formula; space group; theory; magnetic polarization J [T]
Rb2KNiBr6 (rubidium potassium nickel bromide); #14; r²SCAN+U+rVV10; 0.036